Computed values

r2SCAN run on Ca2Au3Ga4Bi intermetallic [P-4m2] finished: ε1 at 633 nm = -7.8, absorptive part ε2 of the complex permittivity for 633 nm light = 19
r2SCAN run on Mo5NiIr4 intermetallic [P4/mmm] finished: ε1 at 633 nm = -3.3, absorptive part ε2 of the complex permittivity for 633 nm light = 36